r2SCAN+rVV10 predicts that La,Ta-codoped polar orthorhombic ZrO₂ (Pca2₁) with 6.25% La and 6.25% Ta on the cation sites ((001) film at +2% biaxial strain, one quasi-random Zr28La2Ta2O64 cell, lowest unconstrained path found for polarization reversal in 32 formula units) has a volume per cation at the transition state of 35.78 Å³ and a computed bandgap energy (at the transition state) of 4.34 eV.
r2SCAN+rVV10 predicts that Pca2₁ Hf₀.₇₅Zr₀.₂₅O₂ with 6.25% Si on the cation sites (stress-free, one quasi-random Hf23Zr7Si2O64 cell, uniform polarization reversal through the tetragonal structure) (remark: the tetragonal structure is distorted) has a volume per cation at the transition state of 33.39 Å³ and a computed bandgap energy (at the transition state) of 4.82 eV.
r2SCAN+rVV10 gives Sc,W-codoped polar orthorhombic ZrO₂ (Pca2₁) with 6.25% Sc and 3.12% W on the cation sites (stress-free, one quasi-random Zr29Sc2WO64 cell) a volume per cation of 33.73 Å³ and a mean polar displacement of the anions from their fluorite sites of 0.283 Å.
r2SCAN+rVV10 gives layered hexagonal (held flat) ZnO with Mn on 25% of the cation sites (stress-free, one quasi-random Zn36Mn12O48 cell) a volume per cation of 23.05 Å³, a c/a axial ratio of 1.285 and a total magnetic moment of the cell (spin only, ferromagnetic initialization) of 59.5 μB.
r2SCAN+rVV10 gives Mg/Mo co-substituted wurtzite GaN with cation-site fractions of 12.5% Mg and 4.17% Mo (stress-free, one quasi-random Ga40Mg6Mo2N48 cell, lowest unconstrained path found for polarization reversal in 48 formula units) a volume per cation at the transition state of 23.69 Å³, a ratio of lattice constants c/a at the transition state of 1.629 and a computed bandgap energy (at the transition state) of 1.11 eV.
r2SCAN+rVV10 predicts that Li/Zr co-substituted wurtzite GaN with cation-site fractions of 12.5% Li and 25% Zr (stress-free, one quasi-random Ga30Zr12Li6N48 cell, lowest unconstrained path found for polarization reversal in 48 formula units) has a volume per cation at the transition state of 24.85 Å³, a ratio of lattice constants c/a at the transition state of 1.535 and a computed bandgap energy (at the transition state) of 2.02 eV.
r2SCAN+rVV10 predicts that polar orthorhombic (Pca21) ZrO2 ((011) film at -1% biaxial strain, uniform polarization reversal with oxygen crossing the cation planes, through Pbcm) has a volume per cation at the transition state of 32.81 Å³ and a computed bandgap energy (at the transition state) of 4.55 eV.
r2SCAN+rVV10 gives Ca,W-codoped polar orthorhombic ZrO₂ (Pca2₁) with 3.12% Ca and 3.12% W on the cation sites (stress-free, one quasi-random Zr30CaWO64 cell, uniform polarization reversal with oxygen crossing the cation planes, through Pbcm) a volume per cation at the transition state of 33.15 Å³ and a computed bandgap energy (at the transition state) of 2.86 eV.